- HfNbPd in P4/nmm: DFT (PBEsol) lowest Γ-point phonon frequency excluding acoustic modes (imaginary reported as negative) 62.81 cm^-1
- Al2Si2O7 in C2/m: DFT (PBEsol) lowest Γ-point phonon frequency excluding acoustic modes (imaginary reported as negative) 14.45 cm^-1